| formula | symmetry | case | method | remark | result |
|---|---|---|---|---|---|
| VSiSb | P4/nmm, #129 | N_{i}^0 defect, 24-atom supercell | PBEsol | - | mean density of states in a window of roughly ±0.4 eV centred on E_F 0.417 states/eV per atom |
| ordered Ga0.2Al0.8P0.8Sb0.2 | Cm, #8 | - | PBEsol | - | mean density of states in a window of roughly ±0.4 eV centred on E_F 0.066 states/eV per atom |
| Pt5PdGe2Si | Cm, #8 | - | HSE06 | - | mean density of states in a window of roughly ±0.4 eV centred on E_F 0.157 states/eV per atom |
| α-tungsten diphosphide | - | - | optB88-vdW | - | mean density of states in a window of roughly ±0.4 eV centred on E_F 0.330 states/eV per atom |
| InAlTe3 | R3m | Sn substituting for Al, 1 in 7 | rVV10 | - | mean density of states in a window of roughly ±0.4 eV centred on E_F 0.327 states/eV per atom |
| tungsten manganese silicide WMn2Si | Fm-3m, #225 | Ta_{W} defect, 1 of 8 replaced | BEEF-vdW | - | mean density of states in a window of roughly ±0.4 eV centred on E_F 0.583 states/eV per atom |
| Ta2W3C5 | P-6m2 | - | PBEsol | - | mean density of states in a window of roughly ±0.4 eV centred on E_F 0.414 states/eV per atom |
| ordered Ga0.5Al0.5As | P-3m1, #164 | - | optPBE-vdW | - | mean density of states in a window of roughly ±0.4 eV centred on E_F 0.376 states/eV per atom |
| Mg-In-Ga compound MgIn9Ga2 | P4/mmm, #123 | Ar_{i}^0 defect, 24-atom supercell | HSE06 | - | mean density of states in a window of roughly ±0.4 eV centred on E_F 0.349 states/eV per atom |
| Rh-Al compound Rh3Al | P4/mbm, #127 | Al_{Rh}^0 defect (12-fold site), 32-atom supercell | HSE06 | - | mean density of states in a window of roughly ±0.4 eV centred on E_F 0.504 states/eV per atom |
| yttrium palladium phosphide Y2Pd6P3 | P31m, #157 | S_{P} defect, 1 of 9 replaced | HSE06 | - | mean density of states in a window of roughly ±0.4 eV centred on E_F 0.354 states/eV per atom |
| LaHfP2 | R-3m | neutral P vacancy, 28-atom cell | r²SCAN | - | mean density of states in a window of roughly ±0.4 eV centred on E_F 0.368 states/eV per atom |
| La-Mn-Al compound LaMn4Al8 | C2/m, #12 | Ge_{Al} defect (10-fold site), 1 of 16 replaced | r²SCAN | not the ground state | mean density of states in a window of roughly ±0.4 eV centred on E_F 0.494 states/eV per atom; degree of spin polarisation around E_F -37.95 %; M_tot per cell 21.7 μB; maximum atom-resolved spin moment 3.017 μB |
| pyrite-type palladium diselenide | - | Zr_{Pd} defect, 1 of 8 replaced | PBEsol | - | mean density of states in a window of roughly ±0.4 eV centred on E_F 0.629 states/eV per atom |
| Mg-Hf-Ni compound MgHfNi4 | F-43m, #216 | H_{i}^0 defect, 24-atom supercell | LDA | - | mean density of states in a window of roughly ±0.4 eV centred on E_F 0.721 states/eV per atom |
| scandium zirconium phosphide ScZrP2 | R-3m, #166 | - | r²SCAN | - | mean density of states in a window of roughly ±0.4 eV centred on E_F 0.340 states/eV per atom |
| Ti-Nb compound Ti3Nb2 | I4/mmm, #139 | - | SG4 | - | mean density of states in a window of roughly ±0.4 eV centred on E_F 1.621 states/eV per atom |
| permingeatite (Cu3SbSe4) | - | As_{Sb} defect, 1 of 4 replaced | r²SCAN | - | mean density of states in a window of roughly ±0.4 eV centred on E_F 0.343 states/eV per atom |
| titanium tantalum carbide Ti5Ta3C4 | Cm, #8 | B_{C} defect (next to 2 Ta and 4 Ti), 1 of 8 replaced | r²SCAN+SOC | - | mean density of states in a window of roughly ±0.4 eV centred on E_F 0.565 states/eV per atom |
| Pt-Cu compound Pt3Cu4 | R3, #146 | Co_{Cu} defect (site 1 of 2), 1 of 16 replaced | PBEsol | - | mean density of states in a window of roughly ±0.4 eV centred on E_F 0.742 states/eV per atom; degree of spin polarisation around E_F -12.30 %; M_tot per cell 2.556 μB; maximum atom-resolved spin moment 1.701 μB |
| Ca-Sn-Bi compound Ca2SnBi4 | I4/mmm, #139 | Vac_{Ca}^0 defect, 28-atom supercell | r²SCAN | - | mean density of states in a window of roughly ±0.4 eV centred on E_F 0.470 states/eV per atom |
| potassium niobium tin oxide K2NbSnO6 | Fm-3m, #225 | - | HSE06 | - | mean density of states in a window of roughly ±0.4 eV centred on E_F 0.403 states/eV per atom |
| MnFePtAl3 | I4/mmm | - | PBEsol | - | mean density of states in a window of roughly ±0.4 eV centred on E_F 0.712 states/eV per atom; degree of spin polarisation around E_F -54.76 %; maximum atom-resolved spin moment 1.461 μB; mixing enthalpy with respect to P4/mmm Fe2PtAl3 and P4/mmm Mn2PtAl3 10.75 meV atom⁻¹ |
| CuGaGe | F-43m | - | SG4 | doubtful | mean density of states in a window of roughly ±0.4 eV centred on E_F 0.337 states/eV per atom |
| In5GaN4Sb2 | Cm | As substituting for N (site 3 of 4), 12.5% As | LDA | - | mean density of states in a window of roughly ±0.4 eV centred on E_F 0.172 states/eV per atom |
| D019 Ti3In | P63/mmc, #194 | - | PBEsol | - | mean density of states in a window of roughly ±0.4 eV centred on E_F 1.248 states/eV per atom |
| yttrium palladium zinc silicide Y3PdZn3Si2 | P31m, #157 | Vac_{Si}^0 defect, 27-atom supercell | r²SCAN | - | mean density of states in a window of roughly ±0.4 eV centred on E_F 0.426 states/eV per atom |
| Sr3TiFe2O9 | P-3m1 | - | PBEsol | - | mean density of states in a window of roughly ±0.4 eV centred on E_F 0.279 states/eV per atom; degree of spin polarisation around E_F -17.55 %; maximum atom-resolved spin moment 2.437 μB |
| ordered Ta0.25Nb0.75W | Pmmm, #47 | - | AM05 | - | mean density of states in a window of roughly ±0.4 eV centred on E_F 0.742 states/eV per atom |
| PtPd2Ag6 | C2/m | Au substituting for Ag (next to 8 Ag, 1 Pd and 3 Pt), 16.7% Au | r²SCAN+SOC | - | mean density of states in a window of roughly ±0.4 eV centred on E_F 0.314 states/eV per atom |
| Ti4CrCN4 | R3m | - | PBEsol | - | mean density of states in a window of roughly ±0.4 eV centred on E_F 0.397 states/eV per atom; degree of spin polarisation around E_F 5.79 %; maximum atom-resolved spin moment 1.997 μB |
| titanium aluminum boride Ti3AlB4 | Pmmm, #47 | - | LDA | - | mean density of states in a window of roughly ±0.4 eV centred on E_F 0.448 states/eV per atom |